First-principles data

At the PBEsol level, Bi₂Ca₂O₇ (C2/m) (remark: doubtful) shows a mean high-frequency relative permittivity of 4.707 and a polarization-averaged long-wavelength refractive index of 2.170.
At the LDA level, FNa₂O₂Rh (P3̄m1) shows a mean high-frequency relative permittivity of 5.002, a polarization-averaged long-wavelength refractive index of 2.236 and a signed birefringence (nε − nω) of -0.825.
At the PBEsol level, IrRh₃Sb₄Ti₄ (P4̄3m) (remark: doubtful) shows a mean high-frequency relative permittivity of 18.56 and a polarization-averaged long-wavelength refractive index of 4.309.
At the PBEsol level, CdMg₂O₄Zn (Pmmm) (remark: doubtful) shows a mean high-frequency relative permittivity of 4.649 and a polarization-averaged long-wavelength refractive index of 2.156.
According to PBEsol, Ga₄GeS₂Si (I4̄) (remark: doubtful) has a mean high-frequency relative permittivity of 12.70 and a polarization-averaged long-wavelength refractive index of 3.564.
At the PBEsol level, Br₄K₂Te (I4/mmm) (on the lattice of K2TeI4) shows a mean high-frequency relative permittivity of 3.040, a polarization-averaged long-wavelength refractive index of 1.744 and a signed birefringence (nε − nω) of -0.319.
According to PBEsol, O₅Ta₂ (Pmmn) (+4.5% biaxial strain in the (001) plane, other dimensions held) has a mean high-frequency relative permittivity of 5.532 and a polarization-averaged long-wavelength refractive index of 2.352. When unstrained O5Ta2 (phase not stated) is measured, the electronic permittivity is 4.8 and the refractive index is 2.24 (single crystal, at 514.5 nm).
According to r2SCAN+D3(BJ)-ATM, Mg2GeSiP4 (I-4) has a mean high-frequency relative permittivity of 8.056 and a polarization-averaged long-wavelength refractive index of 2.838.
According to PBEsol, GeSeTeTl₂ (P2₁/m) (remark: doubtful) has a mean high-frequency relative permittivity of 22.69 and a polarization-averaged long-wavelength refractive index of 4.764.
According to r2SCAN, Ca₄Li₂NPSe₂ (I4/mmm) has a mean high-frequency relative permittivity of 6.001 and a polarization-averaged long-wavelength refractive index of 2.450.
According to PBEsol, HgMg₃S₂Se₄Zn₂ (P1) has a mean high-frequency relative permittivity of 6.165 and a polarization-averaged long-wavelength refractive index of 2.483.
According to PBEsol, BrCl₃HgK₂ (Cm) has a mean high-frequency relative permittivity of 3.290 and a polarization-averaged long-wavelength refractive index of 1.814.
At the r2SCAN+D3(BJ)-ATM level, F₆NO₂V (Cmmm) shows a mean high-frequency relative permittivity of 2.470 and a polarization-averaged long-wavelength refractive index of 1.572.
According to PBEsol, Al₃Ba₂GaO₈ (P1) has a mean high-frequency relative permittivity of 3.162 and a polarization-averaged long-wavelength refractive index of 1.778.
At the r2SCAN+D4 level, Cs3KAu2AsP (Pm) (remark: doubtful) shows a mean high-frequency relative permittivity of 6.273 and a polarization-averaged long-wavelength refractive index of 2.505.
At the AM05 level, Br₂Cl₄Cs₂Hf (C2/m) shows a mean high-frequency relative permittivity of 3.103 and a polarization-averaged long-wavelength refractive index of 1.762.
At the PBEsol level, Mg7HgO8 (R-3m) shows a mean high-frequency relative permittivity of 4.003 and a polarization-averaged long-wavelength refractive index of 2.001.
According to r2SCAN+D3(BJ), As₂BaMg₂P₂Sr₃ (Cm) has a mean high-frequency relative permittivity of 7.366 and a polarization-averaged long-wavelength refractive index of 2.714.
According to r2SCAN, C₄Ge₃Sn (Amm2) has a mean high-frequency relative permittivity of 7.822 and a polarization-averaged long-wavelength refractive index of 2.797.
According to HLE16, AgAu₂Cl₆K₃ (C2/m) has a mean high-frequency relative permittivity of 1.970 and a polarization-averaged long-wavelength refractive index of 1.403.
According to GAM, CaMgTl2Cl6 (R-3) has a mean high-frequency relative permittivity of 3.229, a polarization-averaged long-wavelength refractive index of 1.797 and a signed birefringence (nε − nω) of -0.018.
At the AM05 level, Sr2PdPtO6 (P312) shows a mean high-frequency relative permittivity of 4.921 and a polarization-averaged long-wavelength refractive index of 2.218.
At the r2SCAN+D3(BJ) level, CdNaRbTe₂ (I4̄m2) shows a mean high-frequency relative permittivity of 5.433 and a polarization-averaged long-wavelength refractive index of 2.331.
At the r2SCAN level, tetragonal FLaO shows a mean high-frequency relative permittivity of 3.381, a polarization-averaged long-wavelength refractive index of 1.839 and a signed birefringence (nε − nω) of -0.109.